First-principles data

formula  symmetry  system  theory  result
GeSi₃  P2₁/m  at 4.5 GPa  WC  frequency of the lowest Γ-point optical mode (negative values denote imaginary frequencies) -27.77 cm-1
Ga₄TeSeS₂  P3m1  -1% uniaxial strain along [1-100]  PBE+D3(BJ)  frequency of the lowest Γ-point optical mode (negative values denote imaginary frequencies) 22.99 cm-1
AgScO2  P3m1  -  LDA  frequency of the lowest Γ-point optical mode (negative values denote imaginary frequencies) 26.28 cm-1
SiGe  Pmma  +1% biaxial strain in the (010) plane  LDA  frequency of the lowest Γ-point optical mode (negative values denote imaginary frequencies) 103.5 cm-1
AlAgSSe  R3m  -3% biaxial strain in the (0001) plane  PBEsol  frequency of the lowest Γ-point optical mode (negative values denote imaginary frequencies) 33.42 cm-1
NbBGe₂  P3m1  on the lattice of VBGe2  PET-OMat-S (machine-learned potential)  frequency of the lowest Γ-point optical mode (negative values denote imaginary frequencies) 147.0 cm-1
In₂GeSiO₇  Cm  -  PBE  frequency of the lowest Γ-point optical mode (negative values denote imaginary frequencies) 95.93 cm-1; average electronic part of the relative permittivity 3.700; mean long-wavelength refractive index 1.923
Cs4InNbBr12  R-3m  -  PET-MAD-S 1.6 (machine-learned potential)  frequency of the lowest Γ-point optical mode (negative values denote imaginary frequencies) 15.20 cm-1
MoTa  Cmmm  -  PET-OMAD-S (machine-learned potential)  frequency of the lowest Γ-point optical mode (negative values denote imaginary frequencies) 159.8 cm-1
Zn₂CdO₃  I4̄m2  +1.5% biaxial strain in the (001) plane, other dimensions held  PBEsol  frequency of the lowest Γ-point optical mode (negative values denote imaginary frequencies) 77.98 cm-1
zircon-type HfSiO₄  -  -  PET-OMat-S (machine-learned potential)  frequency of the lowest Γ-point optical mode (negative values denote imaginary frequencies) 145.1 cm-1
TiHfSi  F4̄3m  -  PBE  frequency of the lowest Γ-point optical mode (negative values denote imaginary frequencies) -39.51 cm-1